DFT results

[PBEsol] α-cristobalite SiO2(101) with 4.9 single silanols per nm², band of the scissor of CH2 bonded to two C (mixed with the bend of CH bonded to two C and Ir; C-C stretch of CH bonded to two C and Ir; 3 modes per cell) at the reacting site after the step O-H* + Ir(MeCp)(chd) → O-Ir(chd)* + MeCpH (chd = 1,3-cyclohexadiene), 1.6 nm² cell (remark: not checked against measurements; the product may have lower forms): infrared intensity I_⊥ (per cell, field perpendicular to the surface plane) = 1.2 km/mol